Q: What does phonons alone in PBEsol, at 300 K give for LiPd5Se (P4/mmm)?
A: The electron MFP at 300 K is 10.9 nm.

Task: estimate the DFT-HSE06 result for O8P2Sn3 (P21/c).
Answer: calculated minimum direct band gap 3.39 eV and calculated Eg^SOC 3.34 eV

Q: What does DFT-r2SCAN give for LiBr3·2H2O (P1)?
A: The optical dielectric constant is 3.13.

Task: estimate the r2SCAN+rVV10 result for AlF6In2Na (Fm-3m).
Answer: theoretical density 4.67 g/cm³, formation energy ΔEcp relative to the most competing phases 51 meV/atom and cohesive energy of the solid 4.44 eV per atom